Calculated properties

We ran PBEsol on r²SCAN geometries on Cr impurity in B2 Zr1 (P6/mmm, hexagonal) (chemical potentials bounded by the elemental phases or spontaneous vacancy formation, competing compounds not considered) (remark: the same calculation in r2SCAN missed its lab check; may not be converged with the cell's size; this route is in doubt) and found that its equilibrium activation energy of diffusion by Zr vacancies, from its most stable site (Zr-rich) is 10.73 eV and its equilibrium activation energy of diffusion by Zr vacancies, from its most stable site (B-rich) is 7.49 eV.
When W impurity in Si2 Zr1 (Cmcm, orthorhombic) (chemical potentials bounded by the elemental phases or spontaneous vacancy formation, competing compounds not considered) is calculated with RPBE on r²SCAN geometries (remark: the same calculation in r2SCAN missed its lab check; this route is in doubt), the equilibrium activation energy of diffusion by Zr vacancies, from its most stable site (Zr-rich) is 8.19 eV and the equilibrium activation energy of diffusion by Zr vacancies, from its most stable site (Si-rich) is 5.50 eV.
We ran RPBE on r²SCAN geometries on Au impurity in C1 Zr1 (Fm-3m, cubic) (chemical potentials bounded by the elemental phases or spontaneous vacancy formation, competing compounds not considered) (remark: the same calculation in r2SCAN missed its lab check; this route is in doubt) and found that its equilibrium activation energy of diffusion by Zr vacancies, from its most stable site (Zr-rich) is 11.34 eV and its equilibrium activation energy of diffusion by Zr vacancies, from its most stable site (C-rich) is 8.71 eV.
When dissolved Hf in ZrN (Fm-3m) (rich limits set by the pure elements or spontaneous vacancies, ignoring other compounds) is calculated with PBEsol on r²SCAN geometries (remark: the same calculation in r2SCAN missed its lab check), the equilibrium activation energy of diffusion by Zr vacancies, from its most stable site (Zr-rich) is 7.62 eV and the equilibrium activation energy of diffusion by Zr vacancies, from its most stable site (N-rich) is 4.64 eV.